Computed values

With CHGNet 0.3.0 (machine-learned potential), we obtain for WAs2 in C2/m (+0.5% biaxial strain in the (001) plane) a strain energy of 0.348 meV per atom and a mean biaxial stress (tension positive) of 0.660 GPa.